Simulation summary

gas-phase dissociative electron attachment e⁻ + PHEt → PEt⁻ + H; r²SCAN-D4//ωB97X-D3(BJ) (remark: not checked against measurements); thermochemical threshold energy at 0 K: 2.46 eV
neutral loss of CF$_{3}$ on electron ionization of gaseous Te(CF$_{3}$)$_{2}$ (products: Te(CF$_{3}$)⁺ + CF$_{3}$ + 2 e⁻); r²SCAN-D4//ωB97X-D3(BJ) (remark: not checked against measurements); thermochemical threshold energy at 0 K: 11.19 eV
gas-phase dissociative ionization e⁻ + Hdmamp → CH2NMe2 + (CH3)2COH⁺ + 2 e⁻, parent molecule: 1-dimethylamino-2-methyl-2-propanol; PBE0-D3(BJ)//ωB97X-D3(BJ); thermochemical threshold energy at 0 K: 9.17 eV
the gas-phase ion-pair formation e⁻ + S(OH)(OiPr) → S(OH)⁻ + OiPr⁺ (rearranged) + e⁻; B2GP-PLYP-D3(BJ)//ωB97X-D3(BJ) (remark: not checked against measurements); thermochemical threshold energy at 0 K: 6.85 eV
gas-phase dissociative ionization e⁻ + Ni(CO)3(CNMe) → Ni(CO)2(CNMe) + CO⁺ + 2 e⁻, CNMe: methyl isocyanide; PBE0-D3(BJ)//ωB97X-D3(BJ) (remark: not checked against measurements); thermochemical threshold energy at 0 K: 15.09 eV
NH$_{2}$⁺ + Ir + 2e⁻ fragmentation channel of gas-phase Ir(NH$_{2}$) under electron ionization; PBE0-D3(BJ)//ωB97X-D3(BJ) (remark: not checked against measurements); thermochemical threshold energy at 0 K: 14.13 eV
the gas-phase dissociative electron attachment e⁻ + SbHMe → SbH + CH3⁻; B2GP-PLYP-D3(BJ)//ωB97X-D3(BJ) (remark: not checked against measurements); thermochemical threshold energy at 0 K: 2.20 eV
gas-phase dissociative ionization e⁻ + TaMeCl → TaCl + CH3⁺ + 2 e⁻; ωB97M-V//ωB97X-D3(BJ) (remark: not checked against measurements; includes a large, rough spin-orbit shift; a ground state's spin is unsure); thermochemical threshold energy at 0 K: 12.61 eV
gas-phase dissociative electron attachment e⁻ + VCl3(NHMe) → VCl3 + NHMe⁻; ωB97M-V//ωB97X-D3(BJ) (remark: not checked against measurements); thermochemical threshold energy at 0 K: 2.28 eV
gas-phase dissociative ionization e⁻ + AlCl2(NHtBu) → AlCl(NHtBu) + Cl⁺ + 2 e⁻; ωB97M-V//ωB97X-D3(BJ) (remark: not checked against measurements); thermochemical threshold energy at 0 K: 18.16 eV
gas-phase dissociative electron attachment e⁻ + Si(OH)2(OEt)2 → Si(OH)2(OEt) + OEt⁻; ωB97M-V//ωB97X-D3(BJ) (remark: not checked against measurements); thermochemical threshold energy at 0 K: 3.77 eV
ScH$_{2}$⁻ + OH channel of dissociative attachment to ScH$_{2}$(OH) in the gas phase; r²SCAN-D4//ωB97X-D3(BJ) (remark: not checked against measurements); thermochemical threshold energy at 0 K: 4.66 eV
WOBr$_{2}$ + Br⁻ channel of DEA to gaseous WOBr$_{3}$; PBE0-D3(BJ)//ωB97X-D3(BJ) (remark: not checked against measurements; a ground state's spin is unsure); thermochemical threshold energy at 0 K: -0.05 eV
gas-phase dissociative electron attachment e⁻ + MoCp(CO)3 → Mo(CO)3⁻ + Cp; ωB97M-V//ωB97X-D3(BJ) (remark: not checked against measurements); thermochemical threshold energy at 0 K: 2.97 eV
gas-phase dissociative ionization e⁻ + MoO2MeCl → MoO2Me + Cl⁺ + 2 e⁻; CCSD(T)//ωB97X-D3(BJ) (remark: not checked against measurements; some of this molecule's thresholds have a large triples correction); thermochemical threshold energy at 0 K: 17.45 eV
gas-phase dissociative electron attachment e⁻ + RhCp(CNMe) → Rh(CNMe) + Cp⁻, CNMe: methyl isocyanide; ωB97M-V//ωB97X-D3(BJ) (remark: not checked against measurements; a ground state's spin is unsure); thermochemical threshold energy at 0 K: 1.07 eV
Ni(O$_{2}$CH)(g) + e⁻ → Ni(g) + O$_{2}$CH⁻(g); PBE0-D3(BJ)//ωB97X-D3(BJ) (remark: not checked against measurements); thermochemical threshold energy at 0 K: 0.52 eV
the gas-phase ion-pair formation e⁻ + GaMe(NMe2)2 → GaMe(NMe2)⁺ + NMe2⁻ + e⁻; PBE0-D3(BJ)//ωB97X-D3(BJ) (remark: not checked against measurements); thermochemical threshold energy at 0 K: 8.74 eV
gas-phase electron–AlOF$_{2}$ collision process yielding the AlOF⁺ fragment ion, a neutral F atom and 2 free electrons; B2GP-PLYP-D3(BJ)//ωB97X-D3(BJ) (remark: not checked against measurements); thermochemical threshold energy at 0 K: 15.21 eV
SiI + I⁺ + 2e⁻ channel in the electron ionization of gas-phase SiI$_{2}$; r²SCAN-D4//ωB97X-D3(BJ) (remark: not checked against measurements); thermochemical threshold energy at 0 K: 13.23 eV
gas-phase ion-pair formation e⁻ + VO(OiPr) → VO⁻ + OiPr⁺ (rearranged) + e⁻; r²SCAN-D4//ωB97X-D3(BJ) (remark: not checked against measurements); thermochemical threshold energy at 0 K: 8.62 eV
gas-phase dissociative electron attachment e⁻ + AlCl(SMe) → AlCl + SMe⁻; CCSD(T)//ωB97X-D3(BJ) (remark: not checked against measurements); thermochemical threshold energy at 0 K: -0.05 eV
dissociative attachment of a free electron to HfCl$_{4}$ (gas phase, products HfCl$_{3}$⁻ and Cl); B2GP-PLYP-D3(BJ)//ωB97X-D3(BJ) (remark: not checked against measurements); thermochemical threshold energy at 0 K: 3.92 eV
the gas-phase dissociative ionization e⁻ + IF7 → IF6 + F⁺ + 2 e⁻; CCSD(T)//ωB97X-D3(BJ) (remark: not checked against measurements); thermochemical threshold energy at 0 K: 19.26 eV